We ran DFT-HSE06 on RbFeSe2 (C2/c) and found that its shortest Fe nearest-neighbour distance is 2.381 Å and its largest Fe–ligand distance in the first coordination shell is 2.386 Å.